Computed values

1. Ti3SiC2 [P63/mmc], interstitial H, under 1 bar of H2, if no compound forms: r2SCAN+rVV10 on rescaled r2SCAN geometries (remark: not checked against measurements) base-10 logarithm of the solid solubility of hydrogen at 100 °C in atoms per matrix atom -8.0, base-10 logarithm of the solid solubility of hydrogen at 400 °C in atoms per matrix atom -6.0, base-10 logarithm of the solid solubility of hydrogen at 800 °C in atoms per matrix atom -5.0